First-principles data

* wurtzite GaN (space group P63mc), Cd on Ga's site next to Si on Ga's site, charge +1, spin 1/2, about C1 symmetry: PBEsol on HSE06 geometries net spin on all the Cd atoms 0.04 electrons, net spin on all the Ga atoms 0.00 electrons, net spin on all the N atoms 0.96 electrons, net spin on all the Si atoms 0.00 electrons